DFT results

free-standing HfO2 slab (parent phase: monoclinic P21/c, orientation: (001), cation layers: 6), 2×1 cell, bare, doped with 2 Al for Hf and 1 O vacancy per 53 Å² cell, dopants in the outermost cation layer
functional: one-shot HSE06 on r2SCAN+rVV10 orbitals and geometries
remark: the same calculation in r2SCAN+rVV10 missed its lab check
Al segregation energy with respect to the middle of the slab (negative values favor segregation): -1.060 eV per Al